Calculated properties

| Formula | Symmetry | Case | Theory | Remark | Average inverse relaxation time for phonon-defect scattering at 2 THz (mass term only) [ns⁻¹] | Average inverse relaxation time for phonon-defect scattering at 3 THz (mass term only) [ns⁻¹] | Average inverse relaxation time for phonon-defect scattering at 4 THz (mass term only) [ns⁻¹] | Average inverse relaxation time for phonon-defect scattering at 6 THz (mass term only) [ns⁻¹] | Average inverse relaxation time for phonon-defect scattering at 8 THz (mass term only) [ns⁻¹] | Average inverse relaxation time for phonon-defect scattering at 12 THz (mass term only) [ns⁻¹] |
|---|---|---|---|---|---|---|---|---|---|---|
| 4H-carborundum | P63mc, no. 186 | Zn dopant on a Si site (Zn_Si), 4H polytype, hexagonal (h) Si site, charge -1, 1 unpaired electron, no free-carrier scattering, 1e20 defects/cm³ | PBEsol (partly with r2SCAN force constants) + T-matrix and Boltzmann transport | the same calculation in r2SCAN missed its lab check on dopants that give free carriers; leaves out scattering by the defect's spin or reorientation; rough, as its electronic state depends on the k-points; sensitive to a small gap between the defect's levels | 0.16 | 1.0 | 4.5 | 78 | 94 | 48 |